DFT results

We ran Ziman's formula (on r²SCAN's electron-phonon coupling, with PBEsol's spin-orbit correction) on CaPt2AuO6 [#65] and found that its rise of the phonon-limited resistivity with temperature at 300 K in r2SCAN, with any correction for spin-orbit coupling is 0.403 % per K.

We ran HSE06 on CaLaNb2O3N3 [Pmc21] and found that its net magnetic moment is 0.0 μB/atom.